DFT results

At the DFT-HSE06 level, trigonal Mn6N in P-31m shows an elastic constant C33 of 511.9 GPa, an elastic constant C44 of 164.6 GPa, a Poisson's ratio (Hill average) of 0.317, a longitudinal speed of sound in a polycrystal of 7.921 km/s, a transverse speed of sound in a polycrystal of 4.098 km/s and an elastic Debye temperature of 645.0 K.
At the DFT-PBEsol level, trigonal NbTaN in P-3m1 shows an elastic constant C33 of 447.9 GPa, an elastic constant C44 of 115.0 GPa, a Drude plasma energy (mean over directions) of 5.856 eV, a Drude plasma energy (in the basal plane) of 5.705 eV, a Drude plasma energy (along c) of 6.147 eV and a resistivity times mean free path, ρλ (mean over directions) of 10.71 10⁻¹⁶ Ω m².
At the DFT-PBEsol level, rhombohedral RhInF6 in R-3 shows an elastic constant C33 of 85.49 GPa, an elastic constant C44 of 47.14 GPa, a Poisson's ratio (Hill average) of 0.205, a longitudinal speed of sound in a polycrystal of 3.683 km/s, a transverse speed of sound in a polycrystal of 2.243 km/s and an elastic Debye temperature of 312.4 K.
At the DFT-PBEsol level, tetragonal Ni5GeSn in P4/mmm shows an elastic constant C33 of 237.9 GPa, an elastic constant C44 of 95.85 GPa, a Poisson's ratio (Hill average) of 0.331, a longitudinal speed of sound in a polycrystal of 5.367 km/s, a transverse speed of sound in a polycrystal of 2.700 km/s and an elastic Debye temperature of 385.0 K.
At the DFT-HSE06 level, tetragonal Ni2TaSi3 in P-4m2 shows an elastic constant C33 of 285.5 GPa, an elastic constant C44 of 43.34 GPa, a Poisson's ratio (Hill average) of 0.340, a longitudinal speed of sound in a polycrystal of 5.875 km/s, a transverse speed of sound in a polycrystal of 2.891 km/s and an elastic Debye temperature of 400.5 K.
According to DFT-PBEsol, tetragonal Pd3NbMg2 in P4/mmm has an elastic constant C33 of 168.3 GPa, an elastic constant C44 of 85.57 GPa, a Drude plasma energy (mean over directions) of 5.279 eV, a Drude plasma energy (in the basal plane) of 5.229 eV, a Drude plasma energy (along c) of 5.377 eV and a resistivity times mean free path, ρλ (mean over directions) of 11.61 10⁻¹⁶ Ω m².
At the HISS level, tetragonal AlNi2Hf2Sb in I-42d shows an elastic constant C33 of 272.5 GPa, an elastic constant C44 of 90.62 GPa, a Poisson's ratio (Hill average) of 0.235, a longitudinal speed of sound in a polycrystal of 5.269 km/s, a transverse speed of sound in a polycrystal of 3.102 km/s and an elastic Debye temperature of 393.0 K.
According to DFT-r2SCAN, rhombohedral InAuS2 in R-3m has an elastic constant C33 of 251.4 GPa, an elastic constant C44 of 5.72 GPa and a Poisson's ratio (Hill average) of 0.392.
At the DFT-PBEsol level, trigonal CaH2CdO2Cl2 in P3m1 shows an elastic constant C33 of 42.93 GPa, an elastic constant C44 of 12.40 GPa, a Poisson's ratio (Hill average) of 0.333, a longitudinal speed of sound in a polycrystal of 4.297 km/s, a transverse speed of sound in a polycrystal of 2.151 km/s and an elastic Debye temperature of 290.9 K.
According to DFT (LDA), CdZrN2 in R-3m has an elastic constant C33 of 294.4 GPa, an elastic constant C44 of 32.55 GPa and a Poisson's ratio (Hill average) of 0.336.
According to DFT (LDA), rhombohedral MgGeO3 in R32 has an elastic constant C33 of 374.4 GPa, an elastic constant C44 of 108.9 GPa, a Poisson's ratio (Hill average) of 0.267, a longitudinal speed of sound in a polycrystal of 8.211 km/s, a transverse speed of sound in a polycrystal of 4.631 km/s and an elastic Debye temperature of 726.3 K. As measured, MgGeO3 (ilmenite structure, R-3) has a longitudinal speed of sound of 7.97 km/s (polycrystal) and a transverse speed of sound of 4.21 km/s (polycrystal).
According to DFT-PBEsol, Ti5VCN5 in P3m1 has an elastic constant C33 of 539.6 GPa, an elastic constant C44 of 226.3 GPa, a Poisson's ratio (Hill average) of 0.225, a longitudinal speed of sound in a polycrystal of 10.12 km/s, a transverse speed of sound in a polycrystal of 6.033 km/s and an elastic Debye temperature of 947.4 K.
According to DFT-PBEsol, tetragonal Ga4NAs2Sb in I-42m has an elastic constant C33 of 116.0 GPa, an elastic constant C44 of 61.85 GPa, a Poisson's ratio (Hill average) of 0.260, a longitudinal speed of sound in a polycrystal of 4.956 km/s, a transverse speed of sound in a polycrystal of 2.822 km/s and an elastic Debye temperature of 342.6 K.
According to DFT-PBEsol, PdPtBr6 in R-3 has an elastic constant C33 of 77.85 GPa, an elastic constant C44 of 8.27 GPa, a Poisson's ratio (Hill average) of 0.371, a longitudinal speed of sound in a polycrystal of 2.821 km/s, a transverse speed of sound in a polycrystal of 1.276 km/s and an elastic Debye temperature of 148.0 K.
At the DFT-PBEsol level, Ni2Cd3 in P-3m1 shows an elastic constant C33 of 185.2 GPa, an elastic constant C44 of 28.54 GPa, a Poisson's ratio (Hill average) of 0.380, a longitudinal speed of sound in a polycrystal of 3.916 km/s, a transverse speed of sound in a polycrystal of 1.722 km/s and an elastic Debye temperature of 225.8 K.
According to DFT-HSE06, tetragonal Ir2LaB2N in I4/mmm has an elastic constant C33 of 378.0 GPa, an elastic constant C44 of 96.45 GPa, a Poisson's ratio (Hill average) of 0.313, a longitudinal speed of sound in a polycrystal of 5.641 km/s, a transverse speed of sound in a polycrystal of 2.941 km/s and an elastic Debye temperature of 420.6 K.
At the DFT-PBEsol level, K2AgRhH6 in P-3m1 shows an elastic constant C33 of 143.5 GPa, an elastic constant C44 of 3.28 GPa and a Poisson's ratio (Hill average) of 0.286.
At the DFT-r2SCAN level, rhombohedral Al2O3 in R-3 shows an elastic constant C33 of 369.7 GPa, an elastic constant C44 of 103.6 GPa, a Poisson's ratio (Hill average) of 0.225, a longitudinal speed of sound in a polycrystal of 10.30 km/s, a transverse speed of sound in a polycrystal of 6.139 km/s and an elastic Debye temperature of 976.0 K. Experiment gives Al2O3 (phase not stated) a Poisson's ratio of 0.26 (298 K, approximate value). Experiment gives Al2O3 (α, R-3c) a longitudinal speed of sound of 11.2 km/s. Experiment gives Al2O3 (α-Al2O3, R-3c) a transverse speed of sound of 6.336 km/s (300 K, adiabatic, Hill average of single-crystal constants, ultrasonic pulse) and a Debye temperature of 1035 K (298 K, from elastic constants, Hill average of single-crystal constants, resonance).
According to DFT-PBEsol, Sn7Ge3PbSi in P3m1 has an elastic constant C33 of 89.63 GPa, an elastic constant C44 of 21.87 GPa, a highest zone-centre vibration of the computed cell of 301.5 cm⁻¹, an energy of mixing from Sn7Ge3Si2 and Sn7Ge3Pb2 in the P3m1 structure of 5.997 meV/atom, a Poisson's ratio (Hill average) of 0.278 and a longitudinal speed of sound in a polycrystal of 3.721 km/s.
At the DFT-PBEsol level, hexagonal AlPtMg2 in P63/mmc shows an elastic constant C33 of 139.0 GPa, an elastic constant C44 of 53.82 GPa, a Poisson's ratio (Hill average) of 0.262, a longitudinal speed of sound in a polycrystal of 5.132 km/s, a transverse speed of sound in a polycrystal of 2.917 km/s and an elastic Debye temperature of 371.2 K.
At the DFT-HSE06 level, BaNi3Ga2 in P6/mmm shows an elastic constant C33 of 166.7 GPa, an elastic constant C44 of 46.80 GPa, a Poisson's ratio (Hill average) of 0.319, a longitudinal speed of sound in a polycrystal of 4.380 km/s, a transverse speed of sound in a polycrystal of 2.260 km/s and an elastic Debye temperature of 294.9 K.
At the DFT-PBEsol level, trigonal MoRuSi4C6 in P3m1 shows an elastic constant C33 of 445.7 GPa, an elastic constant C44 of 90.02 GPa, a Poisson's ratio (Hill average) of 0.290, a longitudinal speed of sound in a polycrystal of 8.703 km/s, a transverse speed of sound in a polycrystal of 4.732 km/s and an elastic Debye temperature of 707.7 K.
According to DFT-PBEsol, tetragonal CoAgB in P4/nmm has an elastic constant C33 of 222.8 GPa, an elastic constant C44 of 31.95 GPa, a Drude plasma energy (mean over directions) of 4.537 eV, a Drude plasma energy (in the basal plane) of 4.656 eV, a Drude plasma energy (along c) of 4.289 eV and a resistivity times mean free path, ρλ (mean over directions) of 11.97 10⁻¹⁶ Ω m².
According to DFT-PBEsol, hexagonal CaSrNBr in P63mc has an elastic constant C33 of 103.3 GPa, an elastic constant C44 of 29.06 GPa, a Poisson's ratio (Hill average) of 0.250, a longitudinal speed of sound in a polycrystal of 4.845 km/s, a transverse speed of sound in a polycrystal of 2.798 km/s and an elastic Debye temperature of 331.4 K.